Simulation summary

compound & symmetry & case & functional & lowest zone-centre optic mode frequency (negative when imaginary) [1/cm] \\
\hline
TiNbAlC & No. 187 & uniaxial strain ∥ [0001]: +1% & DFT-PBEsol & 87.58 \\
CaF2-type NiSi$_2$ & - & uniaxial strain ∥ [001]: +3% & DFT (LDA) & 304.9 \\
Pd$_5$CuSn$_2$ & No. 25 & - & PET-OMat-S (machine-learned potential) & 65.01 \\
Zn2NBr & - & sheet, -1% biaxial strain in its plane & DFT-PBE & 65.99 \\